Simulation summary

We ran LAK on r²SCAN geometries on a Zn atom (bonded to 4 O; 3.64 Å from the defect) at interstitial H (charge -1; as H on metal; nearest metals Ga at 1.5 Å, Zn at 2.1 Å, Ga at 2.7 Å, Zn at 2.9 Å and Ga at 3.1 Å) in a-Ga-Zn-O (cation ratio Ga:Zn = 1:1) (remark: such values missed their lab check; a learned potential made the glass; usually not the lowest form at this charge) and found that its ⁶⁷Zn C_Q is -20.1 MHz.

When AlN:Ca,Hf (16.7 and 16.7 cat%, respectively), layered hexagonal structure with the layers fixed flat (epitaxially strained to the (0001) plane of the wurtzite phase at +3% biaxial strain, single Al₃₂Ca₈Hf₈N₄₈ SQS) is calculated with PBEsol (remark: not checked against measurements), the a-axis length is 3.402 Å and the c-axis lattice constant is 4.476 Å.

When the intermediate in the aqueous cleavage of the Si-F bond of Si(OH)3-F by OH⁻ (1 further explicit water, etchant at 1 mol/L, associative path; at this point: adduct) is calculated with ωB97M-V/SMD//B3LYP-D4, the Si–F(leaving group) Wiberg bond index is 0.45, the IAO charge on the central Si atom is 1.90 e and the charge of the departing F atom in the intrinsic atomic orbital basis is -0.68 e.

We ran r2SCAN on Al,H-codoped polar orthorhombic Hf₀.₅Zr₀.₅O₂ (Pca2₁) with Al on 6.25% of cation sites and H on 3.12% of anion sites (σ = 0, single SQS configuration, Hf₁₅Zr₁₅Al₂O₆₂H₂) (remark: not checked against measurements) and found that its tr(ε∞)/3 is 4.81.

We ran r²SCAN-D4/SMD//B3LYP-D4 with 12 explicit outer waters on [Fe(C₂H₈N₂)₂(H₂O)₂]3+ + C₂H₈N₂ = [Fe(C₂H₈N₂)₃]3+ + 2 H₂O (aqueous) (ligand, in any protonation state: ethylenediamine) (remark: the same calculation in ωB97M-V/SMD missed its lab check; the method's mean absolute error on like measurements is 2.9 log units; a structure keeps a stray imaginary mode) and found that its log₁₀ K_bind (25 °C) is 10.6.

When gaseous AsClBr (name: bromochloroarsenic) is calculated with binary-encounter-Bethe (BEB) theory on G0W0 levels//ωB97X-D3(BJ) (remark: not checked against measurements), the total electron-impact ionization cross section at 70 eV is 11.7 Å², the total electron-impact ionization cross section at 100 eV is 10.9 Å², the total electron-impact ionization cross section at 200 eV is 8.08 Å², the total electron-impact ionization cross section at 500 eV is 4.49 Å² and the total electron-impact ionization cross section at 1000 eV is 2.66 Å².

When a C atom (in C5H5Co; bonded to H, 2 C and Co; one of 5 alike) of the adsorbed product of the step Co(C5H5)(CO)* → Co(C5H5)* + CO* (earlier: CoCp(CO)2 dissociates at its bond to CO) on bare (111)-oriented copper surface (surface concentration Γ = 1.14 nm⁻²) is calculated with r²SCAN ΔSCF on r²SCAN+rVV10 geometries (remark: its lab check passed, but had no case like this; may be in another magnetic state; the product may have lower forms), the C 1s binding energy (referenced to the Fermi level, calibrated to one measured line) is 283.98 eV.

When an N atom (in C6H17HfN2O; bonded to 2 C and Hf; accepting an H bond from O; one of 2 alike) of the adsorbed product of the step O-Hf(NEtMe)3* + H2O → O-Hf(NEtMe)2(OH)* + HNEtMe (earlier: Hf(NEtMe)4 binds at O-H and loses NEtMe as HNEtMe) on hydroxyl-terminated hexagonal La₂O₃(0001) with a surface OH density of 10.0 nm⁻² (surface concentration Γ = 0.83 nm⁻²) is calculated with r²SCAN on r²SCAN+rVV10 geometries (remark: one of several forms of this termination; the surface is metastable, as it has a lower form; the product may have lower forms), the ground-state Bader charge of N is -1.30 e and the range of initial-state N 1s core-level shifts among like atoms (max − min) is 0.28 eV.

We ran r²SCAN+rVV10 on the reaction SiH2Cl* → SiHCl* + H* (decomposition of an adsorbed fragment; the group's H moves to a surface Si atom that is two bonds from its site) at the two atoms of one dimer (Si-SiH2Cl and Si-Cl) on otherwise clean Si(001)-2×1 under +1.5% in-plane strain (A = 2.44 nm² per surface cell) (remark: not checked against measurements; a bare dimer is flat rather than buckled in some state; a ligand bridges two atoms, which the equation doesn't show; a state may be no true minimum; its electronic state is in doubt; on this stretched face a flat dimer may be lower; the reference surface relaxed to a lower form) and found that its reaction energy is 0.15 eV.

We ran r2SCAN on N migration by the interstitial mechanism in Mo2C [Pbcn] (at rest N takes a site of C and pushes that atom out, at the highest saddle for diffusion in three dimensions, N next to 4 Mo, host C displaced off the lattice sites) and found that its Bader charge on N is -1.34 e and its N Bader volume is 8.8 Å3.

We ran HISS on Fe on Ti's site in anatase TiO2 [I41/amd] (net spin 5 μB at charge -1 and 4 μB at charge -2) (remark: this method missed its lab check) and found that its trap level Et − Ev (1−/2−) is 4.02 eV and its trap depth Ec − Et (1−/2−) is 0.45 eV.

We ran ωB97M-V//r²SCAN+rVV10 on the reaction In(acnac)3* → In vacancy + In(acnac)3(g) (acnac = 4-iminopent-2-en-2-olate) at a top In atom (originally bonded to 6 F) on (011̄2) facet of InF₃ (surface area of 1.17 nm² per cell) (remark: not checked against measurements; a state may be metastable; crowded by its periodic images) and found that its energy required for desorption of the etch product is 3.80 eV.